Calculated properties

Within PBEsol on r2SCAN geometries, Mo_i in a-SiN:H ([H] = 20 at.%) (charge state q = +1, arithmetic mean over cells) (remark: not checked against measurements; the glass is a bond-switching model; a lower path may be missing; an electronic state is unsure; a saddle is unconfirmed) is found to have an effective migration barrier over 10 Å, measured from the lowest site of 2.84 eV.
Within optB86b-vdW, an antiparallel bilayer of CdI2-type CaCl2 on InSe in AbbA CbA stacking (sites labeled bottom to top, uppercase for anions and lowercase for cations, strained to the same lattice parameter) (remark: not checked against measurements) is found to have an energy of the valence band top measured from the vacuum level above of -5.981 eV and a conduction band minimum relative to the top vacuum level of -4.449 eV.